* WMo3S4Se4 (space group P3m1), +5.4% shear, axes [11-20] and [1-100]: rev-vdW-DF2 (remark: doubtful: the gap is so narrow that the bands may be inverted) reciprocal of the direction-averaged inverse hole effective mass 1.121 m_0
* LaYH6O6 (space group P-6), (0001)-plane biaxial strain: +2.4%, cell clamped out of plane: DFT (PBE) reciprocal of the direction-averaged inverse hole effective mass 1.070 m_0
* Mg2Zn2STe3 (space group Pm), +0.8% equibiaxial strain in (001): PBE+D3(BJ) reciprocal of the direction-averaged inverse hole effective mass 0.291 m_0
* YSc4In2N7 (space group Cm), under uniaxial strain of +3.6% in the [010] direction, other dimensions fixed: DFT (PBEsol) reciprocal of the direction-averaged inverse hole effective mass 0.437 m_0, energy relative to the unstrained structure 16.81 meV/atom, axial stress under uniaxial loading (tensile positive) 12.21 GPa
* Cd6SeSTe4 (space group P3): TPSS reciprocal of the direction-averaged inverse hole effective mass 0.215 m_0
* ZnBi2SnO6 (space group R3): DFT-LDA reciprocal of the direction-averaged inverse hole effective mass 2.093 m_0
* Be3MgO4 (space group Pm): DFT-LDA (remark: doubtful) reciprocal of the direction-averaged inverse hole effective mass 2.286 m_0
* LaH2F (space group P6/mmm): WC (remark: doubtful) reciprocal of the direction-averaged inverse hole effective mass 0.293 m_0
* Zr3PtS8 (space group R-3m), -1% equibiaxial strain in (11-20): GFN1-xTB (tight binding) reciprocal of the direction-averaged inverse hole effective mass 1.177 m_0
* InGaSe2 (space group P3m1), -1.5% uniaxial strain parallel to [11-20]: r²SCAN+rVV10 reciprocal of the direction-averaged inverse hole effective mass 0.252 m_0
* HfSiO4 (space group Pmmm), under 5 GPa pressure: r2SCAN meta-GGA reciprocal of the direction-averaged inverse hole effective mass 2.196 m_0
* K4BePAs (space group R3m), +3.38% shear, axes [1-100] and [0001]: DFT (PBE) (remark: doubtful) reciprocal of the direction-averaged inverse hole effective mass 2.619 m_0
* MgFBr (space group P63/mmc), +1.2% uniaxial strain parallel to [1-100]: optB88-vdW (remark: doubtful: the cell may not be fully relaxed) reciprocal of the direction-averaged inverse hole effective mass 1.699 m_0, energy relative to the unstrained structure -1.719 meV/atom, axial stress under uniaxial loading (tensile positive) -0.339 GPa
* HfZrTi2O8 (space group Pmmm), +1% equibiaxial strain in (001): r2SCAN meta-GGA reciprocal of the direction-averaged inverse hole effective mass 2.267 m_0, energy relative to the unstrained structure 4.169 meV/atom, average of the two in-plane principal stresses (tension taken as positive) 5.623 GPa
* SnO2 (space group P3221): LDA+U (remark: doubtful) reciprocal of the direction-averaged inverse hole effective mass 4.325 m_0
* rock-salt MgSe (space group Fm-3m): PBE+D3(BJ) reciprocal of the direction-averaged inverse hole effective mass 0.357 m_0